[PBEsol] Ge2 La1 Ru2 (I4/mmm, tetragonal): formation energy = -0.7 eV per atom
[GFN1-xTB (tight binding)] ordered ZrS1.5Se0.5, atomically thin sheet (remark: doubtful): hole mass (harmonic mean over directions) = 3.625 m_e
[PBE] B3PAsSb (P3m1): volume = 15 Å³ per atom
[PBE] tetragonal InTe (I4/mcm), -2.25% uniaxial strain along [110] (remark: without LO-TO splitting): highest zone-center phonon frequency = 177 cm⁻¹
[LDA] Li2 O6 Te1 Zr1 (R3, rhombohedral): mean electron effective mass = 0.81 electron masses
[r²SCAN] I1 Na1 (Fm-3m, cubic): mean electron effective mass = 0.28 electron masses
[PBEsol] As4 Ge3 (I-43d, cubic): volume = 22 Å³ per atom
[AM05] Cd1 Se1 Sn2 Te2 (P3m1, trigonal), in the unit cell of Sn2GeSeTe2 (remark: doubtful): density of states within about 0.2 eV of the Fermi level = 0.101 states/eV per atom
[MACE-MPA-0 (machine-learned potential)] ordered Zn0.5Cd0.5SnO3 (R3, rhombohedral): formation energy = -1.6 eV per atom
[SevenNet-0 (machine-learned potential)] L12 CuNi3: lowest optical phonon at the zone centre (negative if imaginary) = 176.2 cm⁻¹
[r2SCAN+rVV10] ordered Sc0.5In0.5N (P4/mmm, tetragonal), at a pressure of 4.5 GPa: volume = 12 Å³ per atom
[HSE06@PBE] Ga5AlP6 (P3m1), +2.25% shear strain between [0001] and [1-100]: calculated band gap = 2.1 eV
[PBEsol] Cr3PbP (P-421m) (remark: doubtful): volume = 15 Å³ per atom
[B3LYP] O8 P1 V1 Y2 (I-4m2, tetragonal), (001) in-plane biaxial strain of -1%: calculated band gap = 4.9 eV
[GLLB-SC] GaS, sheet, on the lattice of GaSe: calculated smallest direct gap = 2.920 eV
[PBEsol] ordered Ta1.5Nb0.5C (Pm, monoclinic): volume = 14 Å³ per atom